[PBE0-D3(BJ)/SMD//B3LYP-D4] aqueous oxidation of the Si-Sb bond of Si(OH)3-SbH2 (a cluster model of antimony-doped silicon) by peracetic acid, 3 further explicit waters, etchant at 1 mol/L, a second alternative to the lowest path found, multistep oxidation (remark: this method missed its lab check; rough, as a constrained structure stands in for a saddle): ΔG‡ at 25 °C (maximum rise in G from the reactants or any prior minimum) = 63.0 kJ mol⁻¹
[r2SCAN-D4/SMD//B3LYP-D4] the aqueous cleavage of the Ga-N bond of Ga(OH)2(H2O)-NHGa(OH)2(H2O) (a cluster model of GaN) by HF2⁻ with NH4⁺, 3 further explicit waters, etchant at 1 mol/L, its parts already together, an alternative to the lowest path found, a path on which the metal first binds the new group (remark: this method missed its lab check; the metal has fewer neighbors than in many solids, so may react far more easily than its film; the metal may hold too few waters; ωB97M-V's barriers on metals are below measured ones; forms with a further bridge, which can be much lower, were left out): ΔG‡ at 25 °C (maximum rise in G from the reactants or any prior minimum) = 75.3 kJ mol⁻¹
[ωB97M-V/C-PCM//B3LYP-D4] HCl-induced splitting of Al(OH)2(H2O)-NHAl(OH)2(H2O) (AlN model cluster) at its Al–N bond under aqueous conditions, reactants plus 3 explicit H2O, preformed etchant complex conc. 1 M, direct non-adduct route (remark: this method missed its lab check; the metal has fewer neighbors than in many solids, so may react far more easily than its film; the metal may hold too few waters; ωB97M-V's barriers on metals are below measured ones; forms with a further bridge, which can be much lower, were left out): ΔG‡ at 25 °C (maximum rise in G from the reactants or any prior minimum) = 54.6 kJ mol⁻¹, decadic logarithm of the Eyring–Polanyi rate per bond in s⁻¹ at 25 °C with the pre-formed etchant complex at 1 mol dm⁻³ = 3.2
[r2SCAN-D4/SMD//B3LYP-D4] cleavage of the Si–Si bond in the Si cluster model SiF3-SiH2OH by aqueous F⁻, associative alternative to the lowest reaction path identified, at 1 M etchant with 3 more explicit waters (remark: this method missed its lab check): ΔG‡ at 25 °C (maximum rise in G from the reactants or any prior minimum) = 92.0 kJ mol⁻¹
[PBE0-D3(BJ)/SMD//B3LYP-D4] wet-chemical oxidation of the Si-Si bond in the native-oxide-on-silicon model cluster SiH(OSiH3)2-SiH3 by aqueous H2O2 containing HF, 3 extra explicit H2O, preassociated etchant at 1 mol/L, concerted oxidation (remark: this method missed its lab check): ΔG‡ at 25 °C (maximum rise in G from the reactants or any prior minimum) = 95.3 kJ mol⁻¹, decadic logarithm of the Eyring–Polanyi rate per bond in s⁻¹ at 25 °C with the pre-formed etchant complex at 1 mol dm⁻³ = -3.9
[ωB97M-V/SMD//B3LYP-D4] the aqueous oxidation of the Ga-Sb bond of GaCl2(H2O)-SbH2 (a cluster model of GaSb) by Br2, 3 further explicit waters, etchant at 1 mol/L, multistep oxidation (remark: this method missed its lab check; a deeper minimum may come first, from which it would be higher; rough, as its top isn't a saddle; the metal has fewer neighbors than in many solids, so may react far more easily than its film; the metal may hold too few waters; ωB97M-V's barriers on metals are below measured ones): ΔG‡ at 25 °C (maximum rise in G from the reactants or any prior minimum) = 7.8 kJ mol⁻¹, base-10 logarithm of the per-bond Eyring rate in s⁻¹ at 25 °C and an etchant concentration of 1 mol L⁻¹ = 11.4
[r2SCAN-D4/SMD//B3LYP-D4] wet-etch step in which aqueous F⁻ breaks the Si-O bond of the SiGe cluster model SiH(GeH3)2-OH, associative alternative to the lowest reaction path identified, at 1 M etchant with 3 more explicit waters (remark: this method missed its lab check; rough, as a constrained structure stands in for a saddle): ΔG‡ at 25 °C (maximum rise in G from the reactants or any prior minimum) = 85.4 kJ mol⁻¹
[ωB97M-V/C-PCM//B3LYP-D4] aqueous cleavage of the Zn-O bond of Zn(OH)(H2O)2-OZn(OH)(H2O)2 (a cluster model of an oxide of In, Ga, Zn or Sn, such as IGZO or ITO) by HF with H3O⁺, 3 extra explicit H2O, [preassociated etchant] = 1 M, via initial coordination of the entering group to the metal (remark: this method missed its lab check; the metal has fewer neighbors than in many solids, so may react far more easily than its film; the metal may hold too few waters; ωB97M-V's barriers on metals are below measured ones; forms with a further bridge, which can be much lower, were left out): ΔG‡ at 25 °C (maximum rise in G from the reactants or any prior minimum) = 34.7 kJ mol⁻¹, decadic logarithm of the Eyring–Polanyi rate per bond in s⁻¹ at 25 °C with the pre-formed etchant complex at 1 mol dm⁻³ = 6.7
[ωB97M-V/SMD//B3LYP-D4] the aqueous cleavage of the Si-Si bond of SiH2(OH)-SiH3 (a cluster model of silicon) by acid hydrolysis with H3O⁺, 3 further explicit waters, etchant at 1 mol/L, direct path with no adduct (remark: this method missed its lab check; probably too high, as the hydronium must stay beside the bond): ΔG‡ at 25 °C (maximum rise in G from the reactants or any prior minimum) = 151.2 kJ mol⁻¹, base-10 logarithm of the per-bond Eyring rate in s⁻¹ at 25 °C and an etchant concentration of 1 mol L⁻¹ = -13.7, per-bond log_10(k_TST/L mol⁻¹ s⁻¹) at 25 °C in the dilute limit = -13.7
[ωB97M-V/SMD//B3LYP-D4] HF2⁻-induced splitting of Zr(OH)3-OZr(OH)3 (ZrO2 model cluster) at its Zr–O bond under aqueous conditions, no further explicit waters, etchant at 1 mol/L, a path on which the metal first binds the new group (remark: this method missed its lab check; the metal has fewer neighbors than in many solids, so may react far more easily than its film; the metal may hold too few waters; with so few waters the barrier may be far off; ωB97M-V's barriers on metals are below measured ones; forms with a further bridge, which can be much lower, were left out): ΔG‡ at 25 °C (maximum rise in G from the reactants or any prior minimum) = 68.3 kJ mol⁻¹, base-10 logarithm of the per-bond Eyring rate in s⁻¹ at 25 °C and an etchant concentration of 1 mol L⁻¹ = 0.8
[LC-ωPBE-D3(BJ)/SMD//B3LYP-D4] H3PO4-induced splitting of Ti(OH)3-OTi(OH)3 (TiO2 model cluster) at its Ti–O bond under aqueous conditions, 2 additional explicit H₂O, etchant at 1 mol L⁻¹, path starting with binding of the new group at the metal center (remark: this method missed its lab check; B3LYP-D4 and ωB97M-V disagree, so the saddle may be misplaced; the metal has fewer neighbors than in many solids, so may react far more easily than its film; the metal may hold too few waters; ωB97M-V's barriers on metals are below measured ones; forms with a further bridge, which can be much lower, were left out): effective activation Gibbs energy at 25 °C (maximum rise above the lowest preceding minimum, reactants and off-path minima included) = 50.4 kJ mol⁻¹, base-10 logarithm of the per-bond Eyring rate in s⁻¹ at 25 °C and an etchant concentration of 1 mol L⁻¹ = 4.0
[PBE0-D3(BJ)/SMD//B3LYP-D4] low-k OSG Si-C hydrolysis (aqueous, ethylenediamine-assisted, cluster model Si(OH)2F-CH3), 3 extra explicit H2O, [etchant] = 1 M, associative pathway (remark: this method missed its lab check): ΔG‡ at 25 °C (maximum rise in G from the reactants or any prior minimum) = 134.3 kJ mol⁻¹, base-10 logarithm of the per-bond Eyring rate in s⁻¹ at 25 °C and an etchant concentration of 1 mol L⁻¹ = -10.7
[LC-ωPBE-D3(BJ)/SMD//B3LYP-D4] the aqueous oxidation of the Si-H bond of Si-H at a corner of a ten-atom cage cut from silicon and capped with H, as on a (111) face (a cluster model of silicon) by H2O2 with NH3, 3 further explicit waters, etchant at 1 mol/L, its parts already together, multistep oxidation (remark: this method missed its lab check): ΔG‡ at 25 °C (maximum rise in G from the reactants or any prior minimum) = 142.9 kJ mol⁻¹, decadic logarithm of the Eyring–Polanyi rate per bond in s⁻¹ at 25 °C with the pre-formed etchant complex at 1 mol dm⁻³ = -12.2
[r2SCAN-D4/SMD//B3LYP-D4] wet-etch step in which aqueous F⁻ breaks the Ti-O bond of the TiO2 cluster model Ti(OH)3-OTi(OH)3, explicit solvation by 2 extra H2O, etchant conc. 1 M, alternate mechanism to the lowest found, via initial addition of the new ligand to the metal (remark: this method missed its lab check; the metal has fewer neighbors than in many solids, so may react far more easily than its film; the metal may hold too few waters; ωB97M-V's barriers on metals are below measured ones; forms with a further bridge, which can be much lower, were left out): ΔG‡ at 25 °C (maximum rise in G from the reactants or any prior minimum) = 43.2 kJ mol⁻¹
[ωB97M-V/SMD//B3LYP-D4] H3PO4-aided water scission of the Si-O bond in SiF3-OH, in the aqueous phase, associative alternative to the lowest reaction path identified, at 1 M etchant with 3 more explicit waters (remark: this method missed its lab check; a structure keeps a stray imaginary mode): ΔG‡ at 25 °C (maximum rise in G from the reactants or any prior minimum) = 41.5 kJ mol⁻¹
[ωB97M-V/C-PCM//B3LYP-D4] the aqueous cleavage of the Ge-Si bond of GeH2(SiH3)-SiH3 (a cluster model of SiGe) by water, no further explicit waters, etchant at 1 mol/L, direct path with no adduct (remark: this method missed its lab check; ωB97M-V's barriers for Ge and SiGe are far above those from measured etch rates): ΔG‡ at 25 °C (maximum rise in G from the reactants or any prior minimum) = 219.3 kJ mol⁻¹, base-10 logarithm of the per-bond Eyring rate (s⁻¹) in neat water at 25 °C = -25.6
[ωB97M-V/C-PCM//B3LYP-D4] aqueous scission of the aluminum–nitrogen bond in Al(OH)F(H2O)-NHAl(OH)2(H2O) (a molecular model for AlN) by HF in the presence of H3O⁺, 3 extra explicit H2O, [preassociated etchant] = 1 M, via initial coordination of the entering group to the metal (remark: this method missed its lab check; the metal has fewer neighbors than in many solids, so may react far more easily than its film; the metal may hold too few waters; ωB97M-V's barriers on metals are below measured ones; forms with a further bridge, which can be much lower, were left out): ΔG‡ at 25 °C (maximum rise in G from the reactants or any prior minimum) = 54.7 kJ mol⁻¹, decadic logarithm of the Eyring–Polanyi rate per bond in s⁻¹ at 25 °C with the pre-formed etchant complex at 1 mol dm⁻³ = 3.2
[LC-ωPBE-D3(BJ)/SMD//B3LYP-D4] the aqueous cleavage of the Ge-Ge bond of GeH2(GeH3)-GeH3 (a cluster model of germanium) by water, 6 further explicit waters, in pure water, direct path with no adduct (remark: this method missed its lab check; rough, as its top isn't a saddle; ωB97M-V's barriers for Ge and SiGe are far above those from measured etch rates): ΔG‡ at 25 °C (maximum rise in G from the reactants or any prior minimum) = 173.4 kJ mol⁻¹, base-10 logarithm of the per-bond Eyring rate (s⁻¹) in neat water at 25 °C = -17.6
[ωB97M-V/C-PCM//B3LYP-D4] Si–O bond cleavage in the titanium silicate cluster model SiF3–OTi(OH)3 by F⁻ in aqueous solution, associative alternative to the lowest reaction path identified, at 1 M etchant with 3 more explicit waters (remark: this method missed its lab check; the metal has fewer neighbors than in many solids, so may react far more easily than its film; the metal may hold too few waters; forms with a further bridge, which can be much lower, were left out): ΔG‡ at 25 °C (maximum rise in G from the reactants or any prior minimum) = 65.0 kJ mol⁻¹
[r2SCAN-D4/SMD//B3LYP-D4] the aqueous cleavage of the Ge-H bond of GeH2(GeH3)-H (a cluster model of germanium) by water (helped by H3PO4), 3 further explicit waters, etchant at 1 mol/L, direct path with no adduct (remark: this method missed its lab check; ωB97M-V's barriers for Ge and SiGe are far above those from measured etch rates): ΔG‡ at 25 °C (maximum rise in G from the reactants or any prior minimum) = 139.6 kJ mol⁻¹, base-10 logarithm of the per-bond Eyring rate in s⁻¹ at 25 °C and an etchant concentration of 1 mol L⁻¹ = -11.7
[ωB97M-V/C-PCM//B3LYP-D4] HBr-induced splitting of WO2(OH)-OWO2OH (WO3 model cluster) at its W–O bond under aqueous conditions, 3 extra explicit H2O, [preassociated etchant] = 1 M, via initial coordination of the entering group to the metal (remark: this method missed its lab check; the metal has fewer neighbors than in many solids, so may react far more easily than its film; the metal may hold too few waters; ωB97M-V's barriers on metals are below measured ones; forms with a further bridge, which can be much lower, were left out): ΔG‡ at 25 °C (maximum rise in G from the reactants or any prior minimum) = 64.8 kJ mol⁻¹, decadic logarithm of the Eyring–Polanyi rate per bond in s⁻¹ at 25 °C with the pre-formed etchant complex at 1 mol dm⁻³ = 1.4
[ωB97M-V/C-PCM//B3LYP-D4] aqueous oxidation of the Si-H bond of Si-H at a corner of a ten-atom cage cut from silicon and capped with H, as on a (111) face (a cluster model of silicon) by peracetic acid, 3 additional explicit water molecules, 1 M etchant, stepwise oxidation, alternative to the lowest pathway found (remark: this method missed its lab check): ΔG‡ at 25 °C (maximum rise in G from the reactants or any prior minimum) = 152.6 kJ mol⁻¹
[r2SCAN-D4/SMD//B3LYP-D4] OH⁻-mediated aqueous cleavage, with N(CH3)4⁺, of the Si-Si bond of Si(OH)-Si at a cage corner, in a ten-atom silicon cluster model capped with H mimicking a (111) face, reactants plus 3 explicit H2O, preformed etchant complex conc. 1 M, direct non-adduct route (remark: this method missed its lab check; a lower path may exist): ΔG‡ at 25 °C (maximum rise in G from the reactants or any prior minimum) = 67.9 kJ mol⁻¹, decadic logarithm of the Eyring–Polanyi rate per bond in s⁻¹ at 25 °C with the pre-formed etchant complex at 1 mol dm⁻³ = 0.9
[PBE0-D3(BJ)/SMD//B3LYP-D4] the aqueous cleavage of the Si-H bond of SiH2(OH)-H by F⁻, 3 further explicit waters, etchant at 1 mol/L, an alternative to the lowest path found, associative path (remark: this method missed its lab check): ΔG‡ at 25 °C (maximum rise in G from the reactants or any prior minimum) = 77.2 kJ mol⁻¹